WC gives a sheet of SnPbO2 a valence band maximum below the vacuum level of 4.40 eV.

MACE-MPA-0 (machine-learned potential) predicts that Ni2NbSc (Pm, monoclinic) (-1.5% [001] uniaxial strain) has a volume per atom of 15.4 Å^3/atom.

Measurements on TiO2 (P42/mnm) find a highest zone-centre phonon of 826 cm⁻¹ (rutile, single crystal, B2g mode). LDA predicts that rutile (TiO2) (remark: without LO-TO splitting) has a highest optical phonon frequency at Γ of 825 1/cm.

Tersoff (force field) predicts that α-cristobalite SiO2 (P41212) (+2% biaxial strain in the (100) plane) has an energy difference ΔE with respect to the unstrained lattice of 2.701 meV per atom and a mean biaxial stress (tension positive) of 1.520 GPa.